Au3AlSn in C2/m
functional: r²SCAN
field gradient Vzz (Al): 2.00 ×10²¹ V/m²
field gradient's asymmetry (Al): 0.98
quadrupole coupling size (Al): 7.09 MHz
highest NQR line (Al): 1.88 MHz
field gradient Vzz (Sn): -5.21 ×10²¹ V/m²
field gradient's asymmetry (Sn): 0.13

Ti3CoZn2 in P4/mmm
functional: r²SCAN
field gradient Vzz (Co): -0.26 ×10²¹ V/m²
field gradient's asymmetry (Co): 0.00
quadrupole coupling size (Co): 2.62 MHz
highest NQR line (Co): 0.561 MHz
field gradient Vzz (Zn): -1.16 ×10²¹ V/m²
field gradient's asymmetry (Zn): 0.00